First-principles data

Compound; Symmetry; Case; Method; Remark; Result; expt.
Na2O; Pnma; -; PET-MAD-S 1.6 (machine-learned potential); -; "mean lattice thermal conductivity at 300 K 2.166 W/(m K); mean lattice thermal conductivity at 300 K with a single isotope of each element 2.166 W/(m K)"; -
Mg2ZnO3; P4/nmm; +1.5% uniaxial strain along [100]; PET-OMat-S (machine-learned potential); -; "mean lattice thermal conductivity at 300 K 8.173 W/(m K); lattice thermal conductivity across the c axis at 300 K 8.983 W/(m K); lattice thermal conductivity along the c axis at 300 K 6.552 W/(m K); mean lattice thermal conductivity at 300 K with a single isotope of each element 8.322 W/(m K)"; -
Ge2N2O; Cmc2_1; -; PET-OMAD-S (machine-learned potential); -; "mean lattice thermal conductivity at 300 K 32.24 W/(m K); mean lattice thermal conductivity at 300 K with a single isotope of each element 33.86 W/(m K)"; -
ScAlN2; P-4m2; at 6 GPa; PET-MAD-S 1.6 (machine-learned potential); -; "mean lattice thermal conductivity at 300 K 95.03 W/(m K); lattice thermal conductivity across the c axis at 300 K 108.7 W/(m K); lattice thermal conductivity along the c axis at 300 K 67.76 W/(m K); mean lattice thermal conductivity at 300 K with a single isotope of each element 95.11 W/(m K)"; -
B3N2P; C222; at 3 GPa; PET-MAD-S 1.6 (machine-learned potential); -; "mean lattice thermal conductivity at 300 K 67.42 W/(m K); mean lattice thermal conductivity at 300 K with a single isotope of each element 70.36 W/(m K)"; -
MgCN2; P6_3/mmc; -; DFT-PBEsol; doubtful: two programs disagree under PBEsol; "mean lattice thermal conductivity at 300 K 21.79 W/(m K); lattice thermal conductivity across the c axis at 300 K 21.65 W/(m K); lattice thermal conductivity along the c axis at 300 K 22.06 W/(m K); mean lattice thermal conductivity at 300 K with a single isotope of each element 22.38 W/(m K)"; -
NaScS2; R-3m; -; PET-OMAD-S (machine-learned potential); -; "mean lattice thermal conductivity at 300 K 5.878 W/(m K); lattice thermal conductivity across the c axis at 300 K 7.238 W/(m K); lattice thermal conductivity along the c axis at 300 K 3.157 W/(m K); mean lattice thermal conductivity at 300 K with a single isotope of each element 5.902 W/(m K)"; -
KMgP; P4/nmm; -; DFT-PBEsol; -; "mean lattice thermal conductivity at 300 K 4.223 W/(m K); lattice thermal conductivity across the c axis at 300 K 5.358 W/(m K); lattice thermal conductivity along the c axis at 300 K 1.955 W/(m K); mean lattice thermal conductivity at 300 K with a single isotope of each element 4.292 W/(m K)"; -
AlSb; -; -; PET-MAD-S 1.6 (machine-learned potential); -; "mean lattice thermal conductivity at 300 K 48.25 W/(m K); mean lattice thermal conductivity at 300 K with a single isotope of each element 49.71 W/(m K)"; thermal conductivity = 60 W/(m K) (sphalerite, 300 K)
NaCaTeI; R3m; -; DFT-r2SCAN; -; "mean lattice thermal conductivity at 300 K 1.037 W/(m K); lattice thermal conductivity across the c axis at 300 K 1.234 W/(m K); lattice thermal conductivity along the c axis at 300 K 0.641 W/(m K); mean lattice thermal conductivity at 300 K with a single isotope of each element 1.040 W/(m K)"; -
GeSi3; P-4m2; -; PET-MAD-S 1.6 (machine-learned potential); -; "mean lattice thermal conductivity at 300 K 84.39 W/(m K); lattice thermal conductivity across the c axis at 300 K 90.51 W/(m K); lattice thermal conductivity along the c axis at 300 K 72.15 W/(m K); mean lattice thermal conductivity at 300 K with a single isotope of each element 94.27 W/(m K)"; Si0.75Ge0.25 (alloy, amorphous): thermal conductivity = 0.76 W/(m K) (298 K, cross-plane, sputtered film), thermal conductivity = 0.76 W/(m K) (film, differential 3-omega)
MgTe; Fm-3m; -; DFT-PBEsol; doubtful: two programs disagree under PBEsol; "mean lattice thermal conductivity at 300 K 6.013 W/(m K); mean lattice thermal conductivity at 300 K with a single isotope of each element 6.143 W/(m K)"; -
zinc-blende CdS; F-43m; -; DFT-PBEsol; -; "mean lattice thermal conductivity at 300 K 16.19 W/(m K); mean lattice thermal conductivity at 300 K with a single isotope of each element 17.14 W/(m K)"; CdS (phase not stated): thermal conductivity = 0.16 W/(cm K) (300 K, lattice part)
Mg3ZnO4; Pmm2; -; DFT-r2SCAN; -; "mean lattice thermal conductivity at 300 K 28.17 W/(m K); mean lattice thermal conductivity at 300 K with a single isotope of each element 29.13 W/(m K)"; -
zinc-blende GaSb; F-43m; +1.2% shear strain between [001] and [110]; PET-OMAD-S (machine-learned potential); -; "mean lattice thermal conductivity at 300 K 27.37 W/(m K); mean lattice thermal conductivity at 300 K with a single isotope of each element 28.00 W/(m K)"; unstrained GaSb (zincblende, F-43m): thermal conductivity = 0.35 W/(cm K) (300 K)
Sn3Si; P-4m2; -; PET-MAD-S 1.6 (machine-learned potential); "metallic, and in good metals electrons carry most of the heat; the lattice part leaves out scattering by electrons, so may be too high"; "mean lattice thermal conductivity at 300 K 17.09 W/(m K); lattice thermal conductivity across the c axis at 300 K 18.30 W/(m K); lattice thermal conductivity along the c axis at 300 K 14.67 W/(m K); mean lattice thermal conductivity at 300 K with a single isotope of each element 18.16 W/(m K)"; -
Hf2Se3S; P-3m1; -; rVV10; -; "mean lattice thermal conductivity at 300 K 5.497 W/(m K); lattice thermal conductivity across the c axis at 300 K 7.210 W/(m K); lattice thermal conductivity along the c axis at 300 K 2.072 W/(m K); mean lattice thermal conductivity at 300 K with a single isotope of each element 5.527 W/(m K)"; -
GaBN2; Pmc2_1; -; DFT-PBEsol; -; "mean lattice thermal conductivity at 300 K 74.56 W/(m K); mean lattice thermal conductivity at 300 K with a single isotope of each element 79.88 W/(m K)"; -
chalcopyrite CuBSe2; I-42d; -3% uniaxial strain along [001]; PET-OMAD-S+D3(BJ) (machine-learned potential); -; "mean lattice thermal conductivity at 300 K 7.966 W/(m K); lattice thermal conductivity across the c axis at 300 K 7.877 W/(m K); lattice thermal conductivity along the c axis at 300 K 8.144 W/(m K); mean lattice thermal conductivity at 300 K with a single isotope of each element 8.379 W/(m K)"; -
KYSeTe; R3m; -; PET-MAD-S 1.6 (machine-learned potential); -; "mean lattice thermal conductivity at 300 K 3.256 W/(m K); lattice thermal conductivity across the c axis at 300 K 3.925 W/(m K); lattice thermal conductivity along the c axis at 300 K 1.917 W/(m K); mean lattice thermal conductivity at 300 K with a single isotope of each element 3.325 W/(m K)"; -
Sn3P4; P-43m; -; DFT-r2SCAN; doubtful; "mean lattice thermal conductivity at 300 K 17.27 W/(m K); mean lattice thermal conductivity at 300 K with a single isotope of each element 19.66 W/(m K)"; -
LaTeF; R-3m; -; DFT-r2SCAN; -; "mean lattice thermal conductivity at 300 K 2.452 W/(m K); lattice thermal conductivity across the c axis at 300 K 2.677 W/(m K); lattice thermal conductivity along the c axis at 300 K 2.002 W/(m K); mean lattice thermal conductivity at 300 K with a single isotope of each element 2.463 W/(m K)"; -
MgV2O6; C2/m; at 8 GPa; PET-MAD-S 1.6 (machine-learned potential); -; "mean lattice thermal conductivity at 300 K 7.168 W/(m K); mean lattice thermal conductivity at 300 K with a single isotope of each element 7.189 W/(m K)"; -
In2AlN3; Cmc2_1; -; PET-OMAD-S (machine-learned potential); -; "mean lattice thermal conductivity at 300 K 42.37 W/(m K); mean lattice thermal conductivity at 300 K with a single isotope of each element 42.66 W/(m K)"; -
zinc-blende SiGe; -; -; DFT-PBEsol; -; "mean lattice thermal conductivity at 300 K 113.1 W/(m K); mean lattice thermal conductivity at 300 K with a single isotope of each element 156.4 W/(m K)"; -
InAl3P2As2; P-4m2; -1% uniaxial strain along [110]; PET-OMAD-S (machine-learned potential); -; "mean lattice thermal conductivity at 300 K 14.36 W/(m K); lattice thermal conductivity across the c axis at 300 K 17.31 W/(m K); lattice thermal conductivity along the c axis at 300 K 8.452 W/(m K); mean lattice thermal conductivity at 300 K with a single isotope of each element 14.37 W/(m K)"; -
InGa2Al3P6; P-4m2; at 1 GPa; PET-OMAD-S (machine-learned potential); -; "mean lattice thermal conductivity at 300 K 26.85 W/(m K); lattice thermal conductivity across the c axis at 300 K 31.22 W/(m K); lattice thermal conductivity along the c axis at 300 K 18.11 W/(m K); mean lattice thermal conductivity at 300 K with a single isotope of each element 27.14 W/(m K)"; -
InAl2As3; Imm2; -; PET-OMat-S+D3(BJ) (machine-learned potential); -; "mean lattice thermal conductivity at 300 K 21.57 W/(m K); mean lattice thermal conductivity at 300 K with a single isotope of each element 21.60 W/(m K)"; -
SiSSe; Cmmm; at 8 GPa; rev-vdW-DF2; doubtful; "mean lattice thermal conductivity at 300 K 11.09 W/(m K); mean lattice thermal conductivity at 300 K with a single isotope of each element 11.66 W/(m K)"; -
alpha-BeO; -; -; DFT-r2SCAN; -; "mean lattice thermal conductivity at 300 K 353.9 W/(m K); lattice thermal conductivity across the c axis at 300 K 356.1 W/(m K); lattice thermal conductivity along the c axis at 300 K 349.7 W/(m K); mean lattice thermal conductivity at 300 K with a single isotope of each element 362.1 W/(m K)"; thermal conductivity = 270 W/(m K) (ceramic, 298 to 573 K), thermal conductivity = 370 W/(m K) (bromellite, in the basal plane), thermal conductivity = 240 W/(m K) (substrate ceramic)
MgZn2O3; P-3m1; -; PET-OMAD-S (machine-learned potential); -; "mean lattice thermal conductivity at 300 K 6.417 W/(m K); lattice thermal conductivity across the c axis at 300 K 6.790 W/(m K); lattice thermal conductivity along the c axis at 300 K 5.671 W/(m K); mean lattice thermal conductivity at 300 K with a single isotope of each element 6.510 W/(m K)"; -
In5Al3As8; R3m; -; PET-MAD-S 1.6 (machine-learned potential); -; "mean lattice thermal conductivity at 300 K 15.43 W/(m K); lattice thermal conductivity across the c axis at 300 K 18.15 W/(m K); lattice thermal conductivity along the c axis at 300 K 9.994 W/(m K); mean lattice thermal conductivity at 300 K with a single isotope of each element 15.45 W/(m K)"; -